r2SCAN meta-GGA run on Ag2AlInCl8 (P-1) (remark: doubtful: it includes the strain energy of another functional's geometry) finished: mixing enthalpy with respect to C2/m AgAlCl₄ and C2/m AgInCl₄ = 1.487 meV per atom